Q: What does HSE06 hybrid DFT give for the aluminum-lithium pair (Al_Ga–Li_Ga) in gallium(III) nitride (GaN) (charge 0, spin 1, about C1 symmetry, nucleus: Ga with 4 N at 1.92 to 1.94 Å, 1.94 Å from the atom with the most spin) (remark: the isotropic part lacks core polarization)?
A: The isotropic hyperfine parameter a(⁶⁹Ga) is -52.5 MHz and the ⁶⁹Ga anisotropic hyperfine parameter b (A∥ = a + 2b) is 0.70 MHz.